Computed values

When the reaction cyclo[C(CH2CH3)CH2CH2CHCH]* → EtCpH* + H* on Ru(10-15) (EtCpH: 1-ethylcyclopentadiene) is calculated with r2SCAN+rVV10//rev-vdW-DF2 (remark: not checked against measurements), the reaction energy E_rxn, non-interacting separate adsorbates is -0.56 eV.
We ran r2SCAN+rVV10 on Ti-substituted Pca2₁ HfO₂, 6.25% of cation sites ((111)-oriented film at +1% biaxial strain, single Hf₃₀Ti₂O₆₄ special quasirandom structure, lowest unconstrained polarization-switching path found for 32 formula units) (remark: not checked against measurements) and found that its barrier height for polarization switching is 57.6 meV per formula unit.
We ran r2SCAN+rVV10 on β-Si₃N₄(101̄0) with 0.8 HCl/nm² adsorbed on the bare surface (simulation cell with a 1.32 nm² cross-section parallel to the surface) (remark: a rebuilt layer, which a real surface needn't reach) and found that its mean Bader charge of added Cl bonded to 1 Si is -0.79 e and its mean Cl-Si bond length for added chlorine bonded to 1 Si is 2.038 Å.
We ran r2SCAN + spin-orbit coupling on orthorhombic Cd₂Sr (space group Imma) (relaxed using the r2SCAN functional, a the shortest axis and c the longest) and found that its resistivity–mean free path product for transport along a, constant-λ approximation is 19.9 ×10⁻¹⁶ Ω m², its ρλ along the b axis at constant λ is 23.0 ×10⁻¹⁶ Ω m², its ρ₀λ product along c (constant mean free path approximation) is 21.1 ×10⁻¹⁶ Ω m² and its ρ×λ figure of merit (constant mean free path, from the isotropic average of the conductivity tensor) is 21.3 ×10⁻¹⁶ Ω m².
We ran r²SCAN on one added water molecule (whole or as two hydroxyls) in amorphous InGaZnO4 (at a site beside a void where it rests at charge 0 as two hydroxyls, with O bonded to Zn at 2.01 Å, Zn at 2.06 Å, In at 2.20 Å, and O bonded to Ga at 2.02 Å, In at 2.12 Å, Fermi level at the conduction band minimum, against water vapour) (remark: a learned potential made the glass; not checked against measurements, and a related check on crystals missed; without dispersion; one site in one model) and found that its energy of formation for charge state 0 is -1.14 eV.
When Gd–Sc co-doped polar o-phase HfO₂ (Pca2_1) with Gd on 6.25% and Sc on 6.25% of cation sites, compensated by vacancies on 3.12% of O sites (σ = 0, one Hf₂₈Gd₂Sc₂O₆₂ SQS supercell, coherent polarization reversal with polar/spacer layer exchange) is calculated with r2SCAN+rVV10 (remark: not checked against measurements), the barrier height for polarization switching is 46.0 meV per formula unit, the E_reversed − E_initial (dopants fixed in place) is 15.5 meV per formula unit and the c-axis spontaneous polarization, half the polarization change on switching is 45.2 μC/cm2.
We ran r2SCAN+rVV10 on wurtzite Al₀.₈₃Sc₀.₁₇N with 4.17% Gd on the cation sublattice (zero stress, single Al₃₈Sc₈Gd₂N₄₈ SQS, homogeneous polarization switching via the nonpolar h-BN-like phase) (remark: this method missed its lab check; real films switch at far lower fields) and found that its intrinsic switching field from the maximum slope of the energy path, forward is 22.2 MV/cm and its backward-switching intrinsic E_c, from the steepest gradient of the energy–polarization path is 22.2 MV/cm.
We ran RPBE//r2SCAN+rVV10 on the etch step *MoO + *O → MoO2(g) (the Mo is an adatom, and takes O from the terrace) on Mo(110) with 8.0 O/nm² on the terrace (simulation cell with a 1.12 nm² cross-section parallel to the surface) (remark: not checked against measurements; the open-shell product is less sure) and found that its E_des of the gaseous product is 2.98 eV and its product desorption energy from the most stable adsorption geometry found is 3.57 eV.
We ran scalar-relativistic r2SCAN on an isolated pair of neutral Hf and Pb atoms (lowest electronic state found, classical scattering by the repulsive part of the potential, Hf striking Pb at rest, by laboratory energy) (remark: not checked against measurements) and found that its S_n at 186 eV is 550 eV Å², its S_n at 558 eV is 1070 eV Å², its S_n at 1861 eV is 2090 eV Å² and its S_n at 5584 eV is 3670 eV Å².
When a slab model of the monoclinic ZrO₂ (110) surface (P21/c, free-standing, 16 cation layers) (bare surfaces) is calculated with r2SCAN on r2SCAN+rVV10 geometries (remark: not checked against measurements), the surface energy per unit area (mean of both faces) is 1.49 J/m2, the relative energy ΔE referenced to monoclinic P21/c bulk is 224.5 meV per cation and the magnitude of the vacuum-level step across the film is 0.00 eV.
We ran HISS + one-dimensional multiphonon theory with HSE06 coupling on Geᵢ in diamond cubic silicon (net spin moment: 0 μB for charge +2, 1 μB for charge +1) (remark: one charge is never the lowest (negative U); from an extrapolated curve; near or past the s-wave limit, so it only shows fast capture; such values missed their lab check badly, and real capture can be far faster) and found that its electron capture cross-section σ_n at 300 K via direct multiphonon emission, defect charge q = +2 before capture is 6e-14 cm².
When an O atom (bonded to 1 In, 1 Ga and 1 Zn; 2.66 Å from the defect) at an O vacancy (charge +2; the missing O was bonded to 3 Ga; nearest metals Ga at 2.0 Å, Ga at 2.1 Å, Ga at 2.2 Å, Ga at 2.9 Å and Ga at 3.5 Å) in a-In–Ga–Zn–O with cation ratio In:Ga:Zn = 1:4:1 is calculated with r²SCAN (remark: not checked against measurements; a learned potential made the glass; includes a lasting rearrangement of the glass; without the cell's charged background, about 0.2 eV higher per unit of positive charge; with the core hole its sign may differ), the initial-state O 1s core-level shift (CLS) from the mean O binding energy in the defect-free film is -0.05 eV and the initial-state contribution to the O 1s binding energy shift, referenced to the same atom with no defect present is 0.40 eV.
We ran r²SCAN on a metal with a share of the trapped electrons at an O vacancy holding one H (charge -1; with two electrons trapped on metals) in amorphous In-Zn mixed oxide with a molar In-to-Zn ratio of 2:1 (remark: such values missed their lab check, which had only other elements; a learned potential made the glass; most sites may ionize in a larger cell; some sites aren't minima in HSE06; most sites include a lasting rearrangement of the glass; most sites are probably less stable than at charge +1) and found that its mean abs(C_Q) of ¹¹⁵In over 4 sites where the atom is In is 257 MHz, its min. absolute ¹¹⁵In QCC (C_Q, 4 In sites) is 173 MHz, its ¹¹⁵In nuclear quadrupole coupling constant C_Q (absolute value, maximum over 4 indium sites) is 353 MHz and its spread (1 s.d.) in the absolute value of the nuclear quadrupole coupling constant C_Q of ¹¹⁵In among 4 sites where the atom is indium is 93 MHz.
When the unimolecular decomposition of WBr₃(g) to WBr₂(g) and Br(g) is calculated with CCSD(T)//ωB97X-D3(BJ) (remark: not checked against measurements), the bond cleavage energy at 0 K is 3.73 eV.
We ran transition-state theory on HSE06-D3(BJ)//r2SCAN+rVV10 on the reaction CH3O3S* + H* → MeSO3H at a full inhibitor layer of methanesulfonic acid (bound by MeSO3H + OH* → CH3SO3* + H2O; 3.4 per nm²) on amorphous SiO2 with 4.1 OH per nm² (1.45 nm² cell) (remark: r2SCAN+rVV10 missed its lab check on layers' densities and losses; one patch of a glass that a learned potential made; the adsorbed product is no minimum; the loss may only thin the layer; the products lie above the transition state; the slab has a lower form) and found that its base-10 logarithm of the per-site net rate in s⁻¹ at 150 °C, assuming no competing reactions is -6.8, its base-10 logarithm of the per-site net rate in s⁻¹ at 250 °C, assuming no competing reactions is -2.0, its base-10 logarithm of the per-site net rate in s⁻¹ at 350 °C, assuming no competing reactions is 1.2 and its base-10 logarithm of the per-site net rate in s⁻¹ at 450 °C, assuming no competing reactions is 3.5.
When a slab model of the monoclinic ZrO₂ (1̄11) surface (P21/c, free-standing, 6 cation layers) (bare slab, 2 Gd_Zr + 1 V_O per 44 Å² cell, Gd in the topmost cation layer) is calculated with PBEsol on r2SCAN+rVV10 geometries (remark: not checked against measurements), the dissolution energy of bixbyite Gd₂O₃ with displaced host cations forming monoclinic ZrO₂ is -0.353 eV per Gd and the change in the vacuum level difference across the slab relative to the undoped slab (surface closer to the dopants minus surface farther away) is -1.05 eV.
We ran r²SCAN on H_i defect in amorphous In-Ga-Zn oxide, cation ratio In:Ga:Zn = 2:1:2 (q = -1, d(H–In) = 1.80 Å, d_min(H···O) = 2.58 Å) (remark: a learned potential made the glass; this method's wavenumbers just missed their lab check) and found that its highest harmonic wavenumber of H is 1508 cm⁻¹ and its Bader charge of H is -0.44 e.
We ran r2SCAN on r2SCAN+rVV10 geometries on a Si atom (bonded to 2 H and 2 N, and to O of the surface) of intact adsorbed SiH2(NHtBu)2 on HfO₂(1̄11) (monoclinic, hydroxylated, 2.3 terminal OH nm⁻² + 2.3 bridging OH nm⁻²) (adsorbed at a surface density of 0.76 × 10¹⁴ per cm²) and found that its Si Bader charge (ground state) is 2.90 e, its final-state Bader charge of Si, including the core-hole charge is 2.44 e and its increase in the adsorbate's Bader electron population with the core hole (an overestimate of the charge transfer) is 0.31.
We ran PBE0-D3(BJ)/SMD//B3LYP-D4 on Si–O scission (cluster: Si(CH₃)(OH)₂-OH, model for: low-k OSG, etchant: H₃PO₄, solvent: water) (microsolvated by 3 extra waters, 1 mol/L etchant, associative route) (remark: this method missed its lab check; in ωB97M-V/SMD it lies below a neighboring minimum, so is no barrier from that side) and found that its G(TS2) − G(separated reactants) for the Si–O bond-breaking step at 25 °C is 59.3 kJ/mol.
When dissociative attachment of an electron to an isolated Ga(SH) molecule yielding SH⁻ and atomic Ga is calculated with CCSD(T)//ωB97X-D3(BJ) (remark: not checked against measurements), the thermodynamic threshold energy at 0 K is 1.29 eV.
When the reaction O-H* + HfCl4 → O-HfCl3* + HCl at a full inhibitor layer of acetic acid (bound by AcOH + OH* → C2H3O2* + H2O; 4.1 per nm²), less one molecule per cell, on amorphous MoO₃ with 4.1 OH/nm² (model of the native oxide on Mo) (cell footprint 1.46 nm²) is calculated with optB88-vdW//r2SCAN+rVV10 (remark: not checked against measurements; a structure isn't fully relaxed; from a constrained structure, not a true saddle; one patch of a glass that a learned potential made; the reference layer relaxed to a lower form; the true top may be higher), the apparent barrier (transition state vs. separated reactants) is -0.76 eV, the surface reaction barrier starting from the adsorbed state is 0.30 eV and the ΔE_TS, inhibited minus uninhibited surface, each at its best site is -0.10 eV.
We ran PBE0-D3(BJ)//ωB97X-D3(BJ) on the gas-phase dissociation InMe(CF3) → In(CF3) + CH3 (remark: not checked against measurements) and found that its bond cleavage energy at 0 K is 0.99 eV.
We ran r2SCAN on r2SCAN+rVV10 geometries on a Ti atom (in Cl2Ti; bonded to 2 Cl, and to 2 O of the surface) of the adsorbed product of the step O-H* + O-TiCl3* → (O)2TiCl2* + HCl (earlier: TiCl4 binds at O-H and loses Cl as HCl) on hydroxylated anatase TiO2(001), with 4.7 terminal OH per nm² (coverage 0.78 per nm²) (remark: the real surface's full reconstruction is left out; the product may have lower forms) and found that its Ti Bader charge (ground state) is 2.13 e, its final-state Bader charge of Ti, including the core-hole charge is 1.91 e and its increase in the adsorbate's Bader electron population with the core hole (an overestimate of the charge transfer) is 0.68.
We ran LAK on r2SCAN geometries on a Ga atom (bonded to 5 O at 1.83 to 2.14 Å) in a-In–Ga–Zn–O with cation ratio In:Ga:Zn = 1:3:2 (defect-free, melt-quenched sample 7) (remark: such values missed their lab check; a learned potential made the glass) and found that its nuclear quadrupole coupling constant C_Q of ⁷¹Ga is 22.0 MHz.